Calculations on PtSnHfSe6 (No. 156) with DFT (LDA) (remark: doubtful: it includes the strain energy of another functional's geometry) yield an E_f of -0.7 eV per atom.
Calculations on Sr2GeO4 (No. 40) with DFT (r2SCAN) yield an E_f of -2.7 eV per atom.
Calculations on Cr3Si-type Nb3Sb with DFT (r2SCAN) yield an E_f of -0.4 eV per atom.
With PBEsol+D3(BJ), we obtain for 36H-SiC (No. 156) an E_f of -0.3 eV per atom. In experiments on SiC (phase not stated), the formation enthalpy is -65.3 kJ/mol (298 K, marked uncertain).
With DFT (PBEsol), we obtain for Cu5MgS3Te3 (No. 156) an E_f of -0.2 eV per atom.
Calculations on CdCa3O4 (No. 166) with vdW-DF (remark: doubtful: it includes the strain energy of another functional's geometry) yield an E_f of -2.8 eV per atom.
Calculations on SnHfSi4CGe5 (No. 146) with DFT (LDA) (remark: doubtful: it includes the strain energy of another functional's geometry) yield an E_f of 0.3 eV per atom.
Calculations on NbHf3CN2 (No. 44) with DFT (LDA) (remark: doubtful: it includes the strain energy of another functional's geometry) yield an E_f of -1.4 eV per atom.
Calculations on TiBa2O3F2 (No. 129) with hybrid DFT (HSE06) yield an E_f of -3.5 eV per atom.
Calculations on CsIBr6 (No. 12) with TM yield an E_f of -0.7 eV per atom.
With SevenNet-0 (machine-learned potential), we obtain for LaIrZn (P-62m) an E_f of -0.6 eV per atom.
Calculations on PbPtZr (No. 216) with AM05 yield an E_f of -0.7 eV per atom.
Calculations on MoKCs2BrCl5 (No. 107) with LAK (remark: doubtful: it includes the strain energy of another functional's geometry) yield an E_f of -2.0 eV per atom.
Calculations on AlNi4Zr5 (No. 83) with AM05 (remark: doubtful: it includes the strain energy of another functional's geometry) yield an E_f of -0.5 eV per atom.
Calculations on NiCo (No. 164) with DFT (r2SCAN) yield an E_f of 0.0 eV per atom.
Calculations on Ti5CoZn4 (P4/mmm) with hybrid DFT (HSE06) yield an E_f of -0.1 eV per atom.
Calculations on Rh2AuGe (Fm-3m) with DFT (r2SCAN) yield an E_f of -0.1 eV per atom.
With PET-MAD-S 1.6 (machine-learned potential), we obtain for YNaGe2S4 (P2/m) an E_f of -1.1 eV per atom.
With GAM, we obtain for ZnMn3La2Si4 (No. 115) (ferromagnetic configuration) (remark: doubtful: it includes the strain energy of another functional's geometry) an E_f of -0.4 eV per atom.
Calculations on AuAg2Sn3 (P63/mmc) with hybrid DFT (HSE06) (remark: doubtful: it includes the strain energy of another functional's geometry) yield an E_f of 0.0 eV per atom.
With r²SCAN+rVV10, we obtain for HfAg2Ba2S5 (No. 12) an E_f of -1.7 eV per atom.
Calculations on Al3Sc2P3S3 (No. 25) with PET-OMat-S (machine-learned potential) yield an E_f of -1.0 eV per atom.
Calculations on BiGaBa6Sb (No. 174) with vdW-DF (remark: doubtful: it includes the strain energy of another functional's geometry) yield an E_f of -0.8 eV per atom.
With PET-OMat-S (machine-learned potential), we obtain for W7Mo2 (No. 164) an E_f of 0.0 eV per atom.
Calculations on In8As7Sb (P-4m2) with r²SCAN+D3(BJ)-ATM yield an E_f of -0.3 eV per atom.
Calculations on In3YGe4O14 (No. 166) with hybrid DFT (HSE06) yield an E_f of -2.0 eV per atom.
With OFR2, we obtain for Fe6CN2 (No. 162) (remark: doubtful: it includes the strain energy of another functional's geometry) an E_f of -0.1 eV per atom.
Calculations on Sn2Zn2SrBa (No. 164) with hybrid DFT (HSE06) (remark: doubtful: it includes the strain energy of another functional's geometry) yield an E_f of -0.6 eV per atom.
With PET-OMat-S (machine-learned potential), we obtain for Cu3MgS2TeSe (No. 6) an E_f of -0.3 eV per atom.
With DFT (LDA), we obtain for ZrHfSeTe5 (No. 6) (remark: doubtful: it includes the strain energy of another functional's geometry) an E_f of -0.7 eV per atom.
With vdW-DF2, we obtain for HfIrSi (Pnma) an E_f of -0.8 eV per atom.
With DFT (PBEsol), we obtain for Pb6Si3C (No. 160) an E_f of 0.7 eV per atom.